With DFT-r2SCAN, we obtain for the Pt₂Ge₃ (301) surface [#62] a surface energy of 1.14 J/m2.